When MoCo5 [Cmmm] (-1.5% biaxial strain in the (100) plane) is calculated with r²SCAN, the longest Mo bond length in the first coordination shell is 2.577 Å and the (100) out-of-plane strain is 1.796 %.
When Y5Mo2O12 [C2/m] (+3% uniaxial strain along [100]) is calculated with r²SCAN, the longest Mo bond length in the first coordination shell is 2.108 Å and the avg. transverse strain εT is -0.841 %.